Computed values

| Formula | Symmetry | Method | Shear modulus [GPa] | Young's modulus [GPa] | Poisson ratio | Density [g/cm³] | Hydrostatic bulk modulus [GPa] | Universal anisotropy index |
|---|---|---|---|---|---|---|---|---|
| BaFe2(P2O7)2 | C2/c | r2SCAN+U | 47.6 | 114 | 0.20 | 3.76 | 60.6 | 0.90 |